Simulation summary

HCOOH adsorbed on W(110); optB88-vdW//rev-vdW-DF2 (remark: the same calculation in rev-vdW-DF2 missed its lab check on binding energies); harmonic free energy of adsorption at 10 Pa (200 °C): -0.47 eV; harmonic free energy of adsorption at 10 Pa (300 °C): -0.19 eV; harmonic free energy of adsorption at 10 Pa (400 °C): 0.08 eV
C2H4 on the mixed aluminum/rhodium-terminated RhAl (110) surface; RPBE//rev-vdW-DF2 (remark: the same calculation in rev-vdW-DF2 missed its lab check on binding energies); harmonic free energy of adsorption at 10 Pa (200 °C): 0.73 eV; harmonic free energy of adsorption at 10 Pa (300 °C): 0.97 eV; harmonic free energy of adsorption at 10 Pa (400 °C): 1.20 eV
SiH3CH3 adsorbed on the NiSi (010) facet terminated by nickel and silicon (b axis shortest, c axis longest); rev-vdW-DF2 (remark: this method missed its lab check on binding energies); harmonic free energy of adsorption at 10 Pa (200 °C): 0.32 eV; harmonic free energy of adsorption at 10 Pa (300 °C): 0.57 eV; harmonic free energy of adsorption at 10 Pa (400 °C): 0.81 eV
HCHO adsorbed on Al/Co-terminated CoAl(110); r2SCAN+rVV10//rev-vdW-DF2 (remark: the same calculation in rev-vdW-DF2 missed its lab check on binding energies; the slab's lower magnetic state isn't used); harmonic free energy of adsorption at 10 Pa (200 °C): -0.81 eV; harmonic free energy of adsorption at 10 Pa (300 °C): -0.54 eV; harmonic free energy of adsorption at 10 Pa (400 °C): -0.27 eV
SiH4 adsorbed on Mo(111); optB88-vdW//rev-vdW-DF2 (remark: the same calculation in rev-vdW-DF2 missed its lab check on binding energies; some starts fell apart, so it may be short-lived); harmonic free energy of adsorption at 10 Pa (200 °C): -0.28 eV; harmonic free energy of adsorption at 10 Pa (300 °C): -0.07 eV; harmonic free energy of adsorption at 10 Pa (400 °C): 0.14 eV
CHCOH* on Ru(10-11); rev-vdW-DF2 (remark: this method missed its lab check on binding energies); harmonic free energy of adsorption at 10 Pa (200 °C): -2.63 eV; harmonic free energy of adsorption at 10 Pa (300 °C): -2.35 eV; harmonic free energy of adsorption at 10 Pa (400 °C): -2.08 eV
Ti(C6H6)2 on the mixed nitrogen/titanium-terminated TiN (100) surface; r2SCAN+rVV10//rev-vdW-DF2 (remark: the same calculation in rev-vdW-DF2 missed its lab check on binding energies); harmonic free energy of adsorption at 10 Pa (200 °C): 0.14 eV; harmonic free energy of adsorption at 10 Pa (300 °C): 0.40 eV; harmonic free energy of adsorption at 10 Pa (400 °C): 0.65 eV
RhCl(CO)2* on Rh(211); optB88-vdW//rev-vdW-DF2 (remark: the same calculation in rev-vdW-DF2 missed its lab check on binding energies; some starts fell apart, so it may be short-lived); harmonic free energy of adsorption at 10 Pa (200 °C): -2.94 eV; harmonic free energy of adsorption at 10 Pa (300 °C): -2.67 eV; harmonic free energy of adsorption at 10 Pa (400 °C): -2.40 eV